At the r2SCAN level, SnPbSe2 (R-3m, no. 166) (under uniaxial strain of +3.6% in the [11-20] direction, other dimensions fixed) shows a ΔE vs. the undeformed cell of 9.748 meV/atom and a uniaxial stress (+ tensile, − compressive) of 2.947 GPa.
At the revPBE level, SnPbAu4P4 (Amm2, no. 38) (-2.25% equibiaxial strain in (001)) (remark: doubtful: it includes the strain energy of another functional's geometry) shows a ΔE vs. the undeformed cell of 20.99 meV/atom.
At the rigid-ion Morse (force field) level, ordered Ge0.5Si0.5O2 (P21/c, no. 14) (-2.4% equibiaxial strain in (010)) shows a ΔE vs. the undeformed cell of 19.09 meV/atom and a mean biaxial stress (tension positive) of -14.70 GPa.
At the PBE level, ordered Mg0.5Zn0.5F2 (P-421m, no. 113) (+2% equibiaxial strain in (001)) shows a ΔE vs. the undeformed cell of 3.485 meV/atom and a mean biaxial stress (tension positive) of 2.694 GPa.
At the PET-OMat-S (machine-learned potential) level, Al2YLaO6 (R32, no. 155) (+1.2% equibiaxial strain in (0001)) shows a ΔE vs. the undeformed cell of 4.162 meV/atom and a mean biaxial stress (tension positive) of 5.046 GPa.
At the GFN1-xTB (tight binding) level, MoSSe (P-6m2, no. 187) (uniaxially strained by +1% along [0001]) (remark: doubtful: it relaxed to a cell whose proportions differ from the given one's by over 8%) shows a ΔE vs. the undeformed cell of 0.460 meV/atom and a uniaxial stress (+ tensile, − compressive) of 0.714 GPa.
According to PET-OMat-S (machine-learned potential), 24R-SiC (R3m) (+0.5% biaxial strain in the (0001) plane) has a ΔE vs. the undeformed cell of 0.915 meV/atom and a mean biaxial stress (tension positive) of 2.775 GPa.
According to PBEsol, GaPb2SbO6 (P4/mmm, no. 123) (uniaxially strained by +2.25% along [110]) has a ΔE vs. the undeformed cell of 4.630 meV/atom and a uniaxial stress (+ tensile, − compressive) of 5.426 GPa.
At the SevenNet-0 (machine-learned potential) level, CuCaP (P63/mmc, no. 194) (-0.5% equibiaxial strain in (0001)) shows a ΔE vs. the undeformed cell of 0.542 meV/atom and a mean biaxial stress (tension positive) of -0.941 GPa.
At the SevenNet-l3i5 (machine-learned potential) level, PbCsI3 (I4/mcm, no. 140) (uniaxially strained by +2.4% along [100]) shows a ΔE vs. the undeformed cell of 0.732 meV/atom and a uniaxial stress (+ tensile, − compressive) of 0.199 GPa.
According to rigid-ion Morse (force field), tetragonal γ-AlLiO2 (-1.6% equibiaxial strain in (001)) has a ΔE vs. the undeformed cell of 1.590 meV/atom and a mean biaxial stress (tension positive) of -1.522 GPa.
According to GFN1-xTB (tight binding), W6Ta (Fmmm, no. 69) (-2% equibiaxial strain in (010)) has a ΔE vs. the undeformed cell of 30.04 meV/atom and a mean biaxial stress (tension positive) of -14.89 GPa.
According to BLYP, ordered Cd0.25Zn0.75O (Pm, no. 6) (+1.5% equibiaxial strain in (001)) has a ΔE vs. the undeformed cell of 3.002 meV/atom and a mean biaxial stress (tension positive) of 2.321 GPa.
According to PET-OMat-S (machine-learned potential), In5AlAs6 (Cm) (+3% uniaxial strain along [100]) has a ΔE vs. the undeformed cell of 6.312 meV/atom and a uniaxial stress (+ tensile, − compressive) of 2.308 GPa.
At the rev-vdW-DF2 level, TaAs (I41md, no. 109) (+1.6% equibiaxial strain in (001)) shows a ΔE vs. the undeformed cell of 8.349 meV/atom and a mean biaxial stress (tension positive) of 4.828 GPa.
At the PET-OMAD-S (machine-learned potential) level, β-tin Si (I41/amd) (+1% biaxial strain in the (001) plane) shows a ΔE vs. the undeformed cell of 1.971 meV/atom and a mean biaxial stress (tension positive) of 2.070 GPa.